Simulation summary

With r2SCAN+rVV10 on rev-vdW-DF2 geometries, we obtain for an ordered monolayer of the carboxylic acid C5H10O2 (R-COOH → RCOO* + ½ H2, R = butyl) on clean cobalt (0001) surface (3.81 molecules per square nanometre, with 1 in the computational cell) (remark: not checked against measurements; uncertain by about 0.2 μB) a spin moment change Δm_s of the FM slab on coating of 0.4 μB per molecule.